Simulation summary

* intermetallic CaScGa in P4/nmm: r²SCAN reflectance at a wavelength of 450 nm 52 %, reflectance at a wavelength of 550 nm 46 %, reflectance at a wavelength of 633 nm 45 %, reflectance at a wavelength of 650 nm 46 %
* Rb$_{2}$Tl$_{2}$PbCl$_{6}$ (rubidium thallium lead chloride) in C2/m: HSE calculated direct band gap 4.30 eV, calculated E$_{g}$ (with SOC) 3.66 eV, calculated minimum vertical band gap in the presence of SOC 3.78 eV
* LiPaCl6 in C2/m: r2SCAN+rVV10 modulus of rigidity 9.6 GPa, Young modulus 23.9 GPa, Poisson's coefficient ν 0.25, ρ 3.56 g cm⁻³, bulk modulus 14.7 GPa, universal anisotropy index (5G_V/G$_{R}$ + K$_{V}$/K$_{R}$ − 6) 0.91
* ilmenite-type NiMnO$_{3}$: r2SCAN+U average Bader charge of Ni 1.37 e, average Bader charge of Mn 2.00 e, average Bader charge of O -1.12 e
* CsAgHgSe$_{2}$ (cesium silver mercury selenide) in Cmme: r2SCAN+rVV10 number of 4p electrons per selenium atom in filled states 5.0, DOS-weighted average of E − E$_{VBM}$ over occupied Se 4p states -2.06 eV
* C$_{10}$H$_{8}$Cl$_{2}$Cu$_{2}$N$_{2}$ in P2$_{1}$/c: r2SCAN+rVV10 effective mass of holes in the a direction 6.0 m0, hole effective mass along b 49 m0
* YbYGe$_{2}$O$_{7}$ in C2: r²SCAN average Bader charge of Yb 2.22 e, average Bader charge of Y 2.31 e, average Bader charge of Ge 2.51 e, average Bader charge of O -1.36 e
* CuHgPtO$_{4}$ (copper mercury platinum oxide) in Imma: HSE calculated VBM–CBM gap 1.89 eV